Calculated properties

beta-Si₃N₄, (Ge_Si + Mg_Si) complex, Cs geometry, charge q = -1 | r2SCAN meta-GGA | mean distance from Mg to 4 N neighbours (for the defect's Mg): 1.936 Å | net spin moment: 1 μB